r²SCAN+rVV10 predicts that (cyclopentadienyl)tris(dimethylamido)hafnium adsorbed on bare Pt(111) (1.07 nm² cell) (remark: its electronic state is in doubt) has a molecular adsorption energy (negative if bound) of -3.34 eV.

r²SCAN+rVV10 predicts that the reaction Ru(chd)(CO)3 → C9H7O3Ru* + H* (by C-H scission; Ru(chd)(CO)3 = tricarbonyl(1,3-cyclohexadiene)ruthenium) on non-crystalline RuO2 skin on Ru(0001) carrying 3.8 OH groups per nm² (native oxide of ruthenium, modelled) (1.57 nm² cell) (remark: not checked against measurements; one patch of a glass that a learned potential made) has a reaction energy (from the separated reactants to the adsorbed products) of -1.61 eV.

transition-state theory on rev-vdW-DF2//r²SCAN+rVV10 gives the reaction Mo(CO)6 → Mo(CO)5* + CO* at a full inhibitor layer of C6H6 (bound by C6H6 → C6H5* + ½ H2; 2.6 per nm²) on bare molybdenum(110) (1.54 nm² cell, gas at 10 Pa) (remark: not checked against measurements; from a constrained structure, not a true saddle; the inhibitors move aside, over an unknown barrier; the rate leaves out the wait in a deeper state, so may be far too fast; the top is only an upper limit; the top may be a constrained point on the way into the layer; with estimated vibrations) a log10 of the net rate per site in s⁻¹, ignoring competing reactions (150 °C) of -7.3, a log10 of the net rate per site in s⁻¹, ignoring competing reactions (250 °C) of -6.5 and a log10 of the net rate per site in s⁻¹, ignoring competing reactions (350 °C) of -6.0.

r²SCAN+rVV10 gives H2 adsorbed on a full inhibitor layer of pyrrole (bound by pyrrole → C4H4N* + ½ H2; 3.9 per nm²) on TiN (100), bare (1.78 nm² cell) (remark: includes a rearrangement of the surface) a shortest distance from the molecule's H to the surface's Ti of 2.12 Å, an elongation of the molecule's most stretched H-H bond on adsorption of 3 % and a net Bader charge of the adsorbed molecule of -0.01 e.

r²SCAN+rVV10 gives the reaction Ge-H* + HfCl4 → Ge-Cl* + HfHCl3 on 2×1-reconstructed Ge(100) with both atoms of each dimer terminated by one H apiece (1.28 nm² cell) a length of the new Ge-Cl bond in the product of 2.19 Å.

r²SCAN+rVV10 predicts that the reaction WF6 → WF5* + F* at a full inhibitor layer of aniline (bound by aniline → C6H6N* + ½ H2; 2.7 per nm²) on bare tungsten(110) (1.48 nm² cell) (remark: not checked against measurements; the inhibitors move aside, over an unknown barrier; the top may be a constrained point on the way into the layer) has a transition-state energy (relative to the separated reactants) of -0.92 eV and a shift of the transition-state energy by the inhibitor (inhibited less uninhibited surface, each at its best site) of 1.18 eV.

transition-state theory on rev-vdW-DF2//r²SCAN+rVV10 predicts that MoCl5 adsorbed on a full inhibitor layer of benzoic acid (bound by PhCOOH + OH* → C7H5O2* + H2O; 3.4 per nm²), less one molecule per cell, on amorphous SiO2 surface with an OH density of 4.1 nm⁻² (1.45 nm² cell) (remark: not checked against measurements; one patch of a glass that a learned potential made; the slab has a lower form; with estimated vibrations) has a Arrhenius activation energy of molecular desorption (400 °C) of 1.14 eV, a log10 of the rate constant of molecular desorption in s⁻¹ (250 °C) of 7.4, a log10 of the rate constant of molecular desorption in s⁻¹ (400 °C) of 9.9 and a log10 of the rate constant of molecular desorption in s⁻¹ (550 °C) of 11.4.

transition-state theory on HSE06-D3(BJ)//r²SCAN+rVV10 gives the reaction RuCpEt(CO)2 → Ru(C5H5)(CO)2* + Et* (RuCpEt(CO)2 = dicarbonyl(cyclopentadienyl)(ethyl)ruthenium) on native cobalt oxide, modelled as wurtzite CoO(0001) with 5.7 bridging OH/nm² (1.40 nm² cell, gas at 10 Pa) (remark: r2SCAN+rVV10 missed its lab check on sticking probabilities; a lower path may exist; the product can fall back, so it assumes a further step that takes 1 s; the saddle may be that of another motion; with estimated vibrations) a log10 of the net rate per site in s⁻¹, ignoring competing reactions (150 °C) of -34.3, a log10 of the net rate per site in s⁻¹, ignoring competing reactions (250 °C) of -30.6, a log10 of the net rate per site in s⁻¹, ignoring competing reactions (350 °C) of -28.1 and a log10 of the net rate per site in s⁻¹, ignoring competing reactions (450 °C) of -26.3.

transition-state theory on HSE06-D3(BJ)//r²SCAN+rVV10 predicts that dimethylbis(methylcyclopentadienyl)hafnium adsorbed on amorphous MoO3 slab with a surface OH density of 4.1 per nm², modeling the native oxide on molybdenum (1.46 nm² cell, gas at 10 Pa) (remark: not checked against measurements; one patch of a glass that a learned potential made) has a log10 of the equilibrium fractional coverage by the intact molecule, ignoring reactions (250 °C) of -5.5.

rev-vdW-DF2//r²SCAN+rVV10 gives trichloro(cyclopentadienyl)hafnium adsorbed on a full inhibitor layer of aniline (bound by aniline + OH* → C6H6N* + H2O; 4.2 per nm²) on amorphous HfO2 surface with an OH density of 6.7 nm⁻² (1.19 nm² cell) (remark: not checked against measurements; one patch of a glass that a learned potential made) a molecular adsorption energy (negative if bound) of -0.54 eV.

transition-state theory on r²SCAN+rVV10 predicts that tris(acetylacetonato)rhodium adsorbed on a full inhibitor layer of (dimethylamino)trimethylsilane (bound by SiMe3(NMe2) → SiC5H14N* + ½ H2; 1.9 per nm²), less one molecule per cell, on bare ruthenium(0001) (1.57 nm² cell, gas at 10 Pa) (remark: not checked against measurements; with estimated vibrations) has a log10 of the equilibrium fractional coverage by the intact molecule, ignoring reactions (250 °C) of 0.0.

r²SCAN+rVV10 predicts that bis(tert-butylimido)bis(dimethylamido)molybdenum adsorbed on uncovered cubic TaN(100) in a distorted form (1.54 nm² cell) (remark: a structure isn't fully relaxed; the adsorbed molecule has a nearly broken bond; the ideal slab's distortion is peculiar to this cell) has a change in the cell's dipole moment on adsorption (positive if its positive end points outward) of 0.55 e Å, a change in work function on adsorption of -0.72 eV and a zero-point correction to the adsorption energy of 0.13 eV.

optB88-vdW//r²SCAN+rVV10 predicts that the reaction O-H* + MoCl5 → O-MoCl4* + HCl at a full inhibitor layer of phenylphosphonic acid (bound by PhPO3H2 + OH* → PC6H6O3* + H2O; 3.6 per nm²) on amorphous Al2O3 with 7.2 OH per nm² (1.11 nm² cell) (remark: not checked against measurements; a higher saddle may lie on the way; one patch of a glass that a learned potential made; the slab has a lower form) has a transition-state energy (relative to the separated reactants) of 2.70 eV, an activation barrier (from the adsorbed state) of 3.74 eV and a shift of the transition-state energy by the inhibitor (inhibited less uninhibited surface, each at its best site) of 3.93 eV.

transition-state theory on r²SCAN+rVV10 predicts that the reaction Ru(acac)(CO)2* + H2 → RuH(CO)2* + Hacac on Cu2O(100) with 5.6 bridging OH per nm² (a model of copper's native oxide), carrying the product of O-H* + Ru(acac)2(CO)2 → O-Ru(acac)(CO)2* + Hacac (1.43 nm² cell, gas at 10 Pa) (remark: not checked against measurements; a lower path may exist; the precursor's own reaction is doubtful; the reference surface relaxed to a lower form; the surface rearranged as it relaxed) has a log10 of the net rate per site in s⁻¹, ignoring competing reactions (150 °C) of -8.7, a log10 of the net rate per site in s⁻¹, ignoring competing reactions (250 °C) of -6.6, a log10 of the net rate per site in s⁻¹, ignoring competing reactions (350 °C) of -5.2 and a log10 of the net rate per site in s⁻¹, ignoring competing reactions (450 °C) of -4.2.

optB88-vdW//r²SCAN+rVV10 gives bis(cyclopentadienyl)dimethylhafnium adsorbed on bare cobalt(0001) (0.84 nm² cell) (remark: not checked against measurements) a molecular adsorption energy (negative if bound) of -1.05 eV.

transition-state theory on r²SCAN+rVV10 predicts that the reaction N-H* + Ru(tmm)(CO)3 → N-Ru(CO)3(tmm·H)* (Ru(tmm)(CO)3 = tricarbonyl(trimethylenemethane)ruthenium) at a full inhibitor layer of octylphosphonic acid (bound by OctPO3H2 + NH2* → PC8H18O3* + NH3; 4.3 per nm²), less one molecule per cell, on a-Si3N4 slab terminated by NH2 (4.3 nm⁻²) and NH (4.3 nm⁻²) (1.16 nm² cell, gas at 10 Pa) (remark: not checked against measurements; a lower path may exist; energies may be too low, as the slab itself rearranged; from a constrained structure, not a true saddle; its edge-sharing tetrahedra may be unusually reactive; one patch of a glass that a learned potential made; the final products' energy is unknown; the reference layer relaxed to a lower form; the slab has a lower form; with estimated vibrations) has a log10 of the net rate per site in s⁻¹, ignoring competing reactions (150 °C) of -61.7, a log10 of the net rate per site in s⁻¹, ignoring competing reactions (250 °C) of -50.0 and a log10 of the net rate per site in s⁻¹, ignoring competing reactions (350 °C) of -42.0.

optB88-vdW//r²SCAN+rVV10 gives the reaction Ru(EtCp)2 → C14H17Ru* + H* (by C-H scission; Ru(EtCp)2 = bis(ethylcyclopentadienyl)ruthenium) at a full inhibitor layer of butyl(dimethylamino)dimethylsilane (bound by SiMe2(nBu)(NMe2) → SiC8H20N* + ½ H2; 1.3 per nm²), less one molecule per cell, on bare copper(111) (1.48 nm² cell) (remark: not checked against measurements; the inhibitors move aside, over an unknown barrier) a reaction energy (from the separated reactants to the adsorbed products) of 0.08 eV.

transition-state theory on optB88-vdW//r²SCAN+rVV10 gives the reaction Hf(OtBu)4 → Hf(OtBu)3* + OtBu* (Hf(OtBu)4 = tetrakis(tert-butoxo)hafnium) on NiAl (110), bare (0.92 nm² cell, gas at 10 Pa) (remark: r2SCAN+rVV10 missed its lab check on sticking probabilities; crowded by its periodic images; the saddle may be that of another motion; with estimated vibrations) a log10 of the rate constant of the reaction from the adsorbed state in s⁻¹ (250 °C) of 0.6.

optB88-vdW//r²SCAN+rVV10 predicts that the reaction Si-H* + Ru(PhEt)(Et-chd) → Si-Ru(Et-chd)(PhEt·H)* (Ru(PhEt)(Et-chd) = (1-ethyl-1,4-cyclohexadiene)(ethylbenzene)ruthenium) on H-terminated 4H-SiC(0001) (one H per surface Si atom) (0.98 nm² cell) (remark: r2SCAN+rVV10 missed its lab check on barriers; a higher saddle may lie on the way; a lower path may exist; crowded by its periodic images; on the hexagonally stacked one of this polytype's two terraces) has an activation barrier (from the adsorbed state) of 2.52 eV.

transition-state theory on r²SCAN+rVV10 gives RuO4 adsorbed on 2×1 reconstruction of Si(100) with one OH and one H coadsorbed on each dimer and OH at the same end of every dimer in a row (1.18 nm² cell) (remark: not checked against measurements; a lower, reacted state exists; an electron probably moves on adsorption) a Arrhenius activation energy of molecular desorption (250 °C) of 0.80 eV, a log10 of the prefactor of molecular desorption in s⁻¹ (250 °C) of 16.1, a log10 of the rate constant of molecular desorption in s⁻¹ (150 °C) of 6.5, a log10 of the rate constant of molecular desorption in s⁻¹ (250 °C) of 8.4, a log10 of the rate constant of molecular desorption in s⁻¹ (350 °C) of 9.6 and a log10 of the rate constant of molecular desorption in s⁻¹ (450 °C) of 10.5.

transition-state theory on optB88-vdW//r²SCAN+rVV10 gives tetrakis(dimethylamido)zirconium adsorbed on a full inhibitor layer of butanethiol (bound by BuSH + OH* → C4H9S* + H2O; 3.0 per nm²) on hydroxylated (-111) surface of monoclinic ZrO2, with 4.5 bridging OH groups per nm² (1.33 nm² cell, gas at 10 Pa) (remark: not checked against measurements; with estimated vibrations) a log10 of the equilibrium fractional coverage by the intact molecule, ignoring reactions (250 °C) of -11.6.

optB88-vdW//r²SCAN+rVV10 predicts that the reaction Ru(tmm)(CO)3 → RuC7H6O3* (in which the surface's O-H bond parts; Ru(tmm)(CO)3 = tricarbonyl(trimethylenemethane)ruthenium) at a full inhibitor layer of butanethiol (bound by BuSH + OH* → C4H9S* + H2O; 5.8 per nm²), less one molecule per cell, on hydroxylated hexagonal La2O3(0001) (10.0 OH/nm²) (1.20 nm² cell) (remark: not checked against measurements; a higher saddle may lie on the way; an unconfirmed saddle; the slab has a lower form; the surface has many forms, and lower ones may exist) has a transition-state energy (relative to the separated reactants) of 1.59 eV, an activation barrier (from the adsorbed state) of 2.45 eV and a shift of the transition-state energy by the inhibitor (inhibited less uninhibited surface, each at its best site) of 1.81 eV.